{"compound": "Al2AgAsSe2", "space_group": "I-4m2", "method": "r²SCAN", "static permittivity": 8.9}